First-principles data

Formula & Case & Functional & Remark & Result \\
\hline
elementary step Ru(C2H5)F4* + H* → RuF4* + C2H6* on Al/Ru-terminated RuAl(110) & - & rev-vdW-DF2 & this method puts whole depositions too far uphill & reaction energy with each species adsorbed separately -0.21 eV \\
bare Cu(111) & reaction C5H5* + H* → CpH (ligand's removal by adsorbed hydrogen; following CpH → C5H5* + H*), 0.88 nm² cell & r2SCAN+rVV10 & not checked against measurements & net reaction energy to the desorbed, separated products 1.49 eV; energy of reaction to the adsorbed products (desorption not included) 0.56 eV; E$_{des}$ of the gaseous product 0.93 eV \\
cyclo[CH(SiH$_{2}$)CHCHCHCH](a) → Cp(a) + SiH$_{2}$(a) step on a Mo$_{5}$Si$_{3}$(110) slab with Si termination & - & r2SCAN+rVV10//rev-vdW-DF2 & not checked against measurements & reaction energy with each species adsorbed separately 0.58 eV \\
NH$_{3}$(ads) → NH$_{2}$(ads) + H(ads) on TaSi$_{2}$(10$\bar{1}$2) (Si termination, N precoverage 7.9 nm⁻²) & supercell area of 1.53 nm² & optB88-vdW//rev-vdW-DF2 & not checked against measurements; the surface itself rearranges; the search may have missed a lower arrangement of the layer; may include a further rebuilding of the surface & reaction energy with each species adsorbed separately -1.01 eV \\
bare Ni(111) facet & reaction SiH2Cl2 → SiH2Cl* + Cl* (dissociative adsorption), 0.83 nm² supercell & RPBE//r2SCAN+rVV10 & not checked against measurements & product energy referenced to the separated reactants -0.73 eV \\
reaction Ti(CH3)Cp2* → Ti(CH3)(Cp)* + (Cp)* on Si-terminated C49-TiSi2(021) (axes a < c < b) & - & rev-vdW-DF2 & this method puts whole depositions too far uphill & reaction energy with each species adsorbed separately -0.71 eV \\
elementary step CH$_{3}$F* + * → CH$_{3}$* + F* on Co(0001) & - & optB88-vdW//rev-vdW-DF2 & not checked against measurements & reaction energy with each species adsorbed separately -1.13 eV \\
the reaction H2* → 2 H* on Al/Sc-terminated Al3Sc(111) precovered with 16.4 Al per nm² & 1.16 nm² cell & r2SCAN+rVV10//rev-vdW-DF2 & not checked against measurements; the surface itself rearranges & reaction energy with each species adsorbed separately -0.39 eV \\
H-H bond scission in adsorbed H$_{2}$ to give 2 H* on Mo(321) precovered by 7.2 Br nm⁻² & supercell area of 1.11 nm² & optB88-vdW//rev-vdW-DF2 & not checked against measurements & reaction energy with each species adsorbed separately -1.25 eV \\
amorphous La$_{2}$Hf$_{2}$O$_{7}$ network & reaction La-O + HF → La-F + H-O of one molecule with one La-O bond, a single bond of length 2.39 Å selected for low TS energy, target La bound to 8 O, departing O bound to 1 Hf plus 2 La at 100° and 115° from the bond & r2SCAN on r2SCAN+rVV10 geometries & the same calculation in r2SCAN+rVV10 missed its lab check on reaction energies; a learned potential made the glass; other bonds change too; the search is unsure in glasses with a metal; the molecule falls apart with no barrier; the attacked bond doesn't fully break; the energy may include a settling of the glass & energy change on reaction, starting from the free gas and the gas-free glass (negative when favoured) -1.27 eV \\
splitting of surface-bound CH$_{3}$N(CH$_{2}$)CHC(CH$_{2}$)O into surface-bound CH$_{3}$N(CH)CHC(CH$_{2}$)O and one hydrogen adatom on the nickel/silicon-terminated (010) face of NiSi (b the shortest axis, c the longest) & - & optB88-vdW//rev-vdW-DF2 & not checked against measurements & reaction energy with each species adsorbed separately 0.37 eV \\
β-Si$_{3}$N$_{4}$ (0001) slab with 6.0 surface OH and 6.0 surface NH per square nanometer & etch step (*N)2(*NH)SiF + HF(g) + NH3(g) → (*N)2SiF2···*NH2 + NH3(g) (HF adding across the Si-N back bond (to *NH), with NH3 as the proton's relay), 1.50 nm² supercell & ωB97M-V//r2SCAN+rVV10 with a CCSD(T) cluster correction & not checked against measurements; the surface is metastable, as it has a lower form & E$_{rxn}$, isolated reactants to isolated products 0.36 eV; energy of reaction from the isolated reactants to the adsorbed products, without desorption -0.38 eV; desorption energy (E$_{des}$) of the gas-phase product 0.74 eV \\
the reaction Al(CH3CH(CH2)CH3)(Cp)* → Al(Cp)* + CH3CH(CH2)CH3* on Al-terminated NiAl(100) & - & r2SCAN+rVV10//rev-vdW-DF2 & this method puts whole depositions too far uphill; an adsorbate's ring lies on the surface, and has nearly left its metal & reaction energy with each species adsorbed separately -0.39 eV \\
the reaction Hf(CH3O)(MeCp)2(CH3)* → Hf(CH3O)(MeCp)(CH3)* + (MeCp)* on Hf/N-terminated HfN(100) & - & rev-vdW-DF2 & this method puts whole depositions too far uphill & reaction energy with each species adsorbed separately -0.88 eV \\
amorphous Ga$_{2}$O$_{3}$ network & reaction Ga-O + H2 → Ga-H + H-O of one molecule with one Ga-O bond, one scissile bond of 1.79 Å selected for a low-lying transition state, with 4 O around the target Ga and 2 Ga around the leaving O, whose other bond is at 103° to it & PBE0-D3(BJ) on r2SCAN+rVV10 geometries & the same calculation in r2SCAN+rVV10 missed its lab check on reaction energies; a learned potential made the glass; other bonds change too; the search is unsure in glasses with a metal; reducing the cations instead may be far more favourable; includes a lasting rearrangement of the glass & energy change on reaction, starting from the free gas and the gas-free glass (negative when favoured) -0.32 eV \\
LiF(100) & ligand transfer F* + SiI4 → I* + SiFI3, which hands I to a top Li atom (originally bonded to 5 F), 1.18 nm² cell & rev-vdW-DF2//r2SCAN+rVV10 & not checked against measurements; the product has a lower form & E$_{rxn}$, isolated reactants to isolated products 1.17 eV; desorption energy (E$_{des}$) of the gas-phase product 0.73 eV \\
amorphous hydrogenated carbon (a-C:H) containing 36 at.% hydrogen (C$_{96}$H$_{54}$ model) & reaction C=C + NH3 → C(NH2)-CH of one molecule with one C=C bond, at one 1.35 Å bond picked for a low transition state and for a low product, with the attacked C bonded to 1 H and 2 C, and the double bond's other C to 1 H and 2 C at angles of 118° and 126° to the bond & r2SCAN on r2SCAN+rVV10 geometries & the same calculation in r2SCAN+rVV10 missed its lab check on reaction energies; the glass is a bond-switching model & energy change on reaction, starting from the free gas and the gas-free glass (negative when favoured) -0.80 eV \\
the reaction Mo(CH3C(CH2)(CH3)N)((CH3)3CN)* → Mo((CH3)3CN)* + CH3C(CH2)(CH3)N* on Mo/Si-terminated tetragonal MoSi2(110) & - & r2SCAN+rVV10//rev-vdW-DF2 & this method puts whole depositions too far uphill & reaction energy with each species adsorbed separately 0.58 eV \\
Al(CH$_{3}$)$_{3}$–Br bond-breaking step Al(CH$_{3}$)$_{3}$Br* → Al(CH$_{3}$)$_{3}$* + Br* on Al-terminated D023-ZrAl$_{3}$(110) & - & r2SCAN+rVV10//rev-vdW-DF2 & this method puts whole depositions too far uphill & reaction energy with each species adsorbed separately -0.92 eV \\
low-cristobalite SiO$_{2}$(101) carrying 4.9 single silanol (≡Si–OH) sites per nm² & etch step (*NH)SiF2(CH3) + HF(g) + NH3(g) → *NH2 + NH3(g) + SiF3(CH3)(g) (HF breaking the last Si-N back bond, with NH3 as the proton's relay), cell area 1.63 nm² & r2SCAN+rVV10 & not checked against measurements & E(separated products) − E(separated reactants) -0.44 eV; ΔE$_{r}$ for the most favorable site identified (isolated reactants → isolated products) -0.64 eV; ΔE$_{rxn}$ from isolated reactants to adsorbed products (before desorption) -1.31 eV \\
elementary step CHC(CF$_{3}$)O* + * → CC(CF$_{3}$)O* + H* on Ir(100) & - & rev-vdW-DF2 & not checked against measurements & reaction energy with each species adsorbed separately 0.24 eV \\
(001)-(2×1) surface of Ge, clean away from the reaction site & reaction Cl* + H* → HCl(g) (recombinative desorption) at facing atoms of two dimer rows (Ge-Cl and Sn-H), 2.56 nm² supercell & RPBE//r2SCAN+rVV10 & not checked against measurements & net reaction energy to the desorbed, separated products 0.63 eV; energy of reaction to the adsorbed products (desorption not included) 0.64 eV; E$_{des}$ of the gaseous product -0.01 eV \\
SiH$_{2}$Cl$_{2}$* → SiH$_{2}$Cl* + Cl* step on Si-terminated NiSi$_{2}$(111) at a PF$_{3}$ precoverage of 1.7 nm⁻² & supercell area of 1.15 nm² & RPBE//rev-vdW-DF2 & not checked against measurements; an adsorbed state may be short-lived & reaction energy with each species adsorbed separately -1.00 eV \\
B- and P-doped silica glass with B:P:Si = 3:2:14 (simulated as Si$_{28}$B$_{6}$P$_{4}$O$_{75}$) & reaction Si-O + HCl → Si-Cl + H-O of one molecule with one Si-O bond, one representative site, d(Si–O) = 1.6 Å, ∠Si–O–Si = 138°, attacked Si bound to 4 O, leaving O to 2 Si & PBE0-D3(BJ) on r2SCAN+rVV10 geometries & the same calculation in r2SCAN+rVV10 missed its lab check on reaction energies; the glass is a bond-switching model; the attacked bond doesn't fully break & energy change on reaction, starting from the free gas and the gas-free glass (negative when favoured) 1.27 eV \\